Calculated properties

HSE06 run on CuPdMg3 in Cmcm, No. 63, neutral Mg-on-Cu antisite, 30-atom cell, from the pure elements (remark: doubtful: it includes the strain energy of another functional's geometry) finished: defect formation energy = 0.4 eV
SCAN+rVV10 run on Ga2BaB2O7 in Cmcm, No. 63, neutral B monovacancy, 24-atom cell, from the pure elements (remark: doubtful: it includes the strain energy of another functional's geometry) finished: defect formation energy = 11.1 eV